amorphous In-Ga oxide (In:Ga = 2:1), O atom (bonded to 1 In and 2 Ga at 1.86 to 2.15 Å) (the lower in coupling of 2 such), defect-free, quenched sample 4
functional: r2SCAN with semicore states
remark: such values missed their lab check; a learned potential made the glass
¹⁷O QCC (C_Q): 5.90 MHz

4H-silicon carbide, Mg-Ti pair (Mg_{Si}–Ti_{Si}), 4H polytype, charge -2, on the Si site with 4 C at 1.88 to 1.89 Å, atom: Mg with 4 C at 2.08 to 2.09 Å, part of the defect
functional: HSE06 ΔSCF on r2SCAN geometries
remark: such values missed their lab check, which had only other elements; the frozen core may make Mg's shifts 10 to 20% too large
Mg 2p binding energy minus that of magnesium substituting for silicon in charge state -2: 0.15 eV

Al(111) (clean surface), adsorbed product of the step GaMe3 → GaMe2* + Me*, coverage = 0.91/nm2
functional: r2SCAN on r2SCAN+rVV10 geometries
remark: the product may have lower forms
Φ_(surface+adsorbate): 4.11 eV

β-Si3N4(0001) with 6.0 F and 6.0 NH per nm², etch step (*N)SiF3 + CH3F(g) → *N(CH3) + SiF4(g) (CH3F breaking the last Si-N back bond; once the site has reacted with 2 HF), 1.50 nm² cell
functional: r2SCAN+rVV10
length of the newly formed N–C bond in the product: 1.48 Å